{"formula": "InSe", "case": "2D sheet, in-plane strain: +2%, biaxial", "xc": "HSE06@PBE", "ionization potential [eV]": 5.78}
{"formula": "GeBiSbTe4", "case": "2D sheet", "xc": "GGA-PBEsol", "remark": "doubtful", "ionization potential [eV]": 4.59}
{"formula": "CaCl2", "case": "sheet", "xc": "HSE", "ionization potential [eV]": 9.14}
{"formula": "In4TeSeS2", "case": "2D sheet, -1% in-plane uniaxial strain perpendicular to the shortest lattice vector", "xc": "GGA-PBE", "remark": "doubtful", "ionization potential [eV]": 5.95}
{"formula": "In2Ga2SSe3", "case": "sheet, +1.2% biaxial strain in its plane", "xc": "GGA-PBE", "remark": "doubtful", "ionization potential [eV]": 6.05}
{"formula": "SnSb2Te4", "case": "sheet, -1% biaxial strain in its plane", "xc": "PBE+SOC", "ionization potential [eV]": 4.60}
{"formula": "WMoSe4", "case": "sheet, +1% biaxial strain in its plane", "xc": "DFT-LDA", "ionization potential [eV]": 5.33}
{"formula": "NiV2O6", "case": "2D sheet, in-plane strain: +1%, biaxial", "xc": "GGA-PBEsol", "ionization potential [eV]": 6.03}